Calculated properties

ZrMoN2 (space group No. 164), at a pressure of 7.5 GPa by GGA-PBEsol → volume strain ε_V -2.343 %
Pb2Si3C3Sn2 (space group No. 160), at a pressure of 12 GPa by DFT-LDA → volume strain ε_V -10.65 %
Ga5AlP2As4 (space group No. 146), at a pressure of 4 GPa by GGA-PBEsol → volume strain ε_V -4.694 %
AlB3N4 (space group No. 187), at a pressure of 6 GPa by PBE+D3(BJ) → volume strain ε_V -12.25 %
Li2TaNbO6 (space group No. 148), at a pressure of 5 GPa by GGA-PBE → volume strain ε_V -3.216 %
Ba2PbZr3O9 (space group P4/mmm), at 10 GPa by GGA-PBEsol → volume strain ε_V -5.239 %
Sn2PtS4Se2 (space group No. 156), at a pressure of 3 GPa by PBE+D3(BJ) → volume strain ε_V -6.918 %
Y3GaN4 (space group No. 156), at a pressure of 4 GPa by GGA-PBE → volume strain ε_V -4.017 %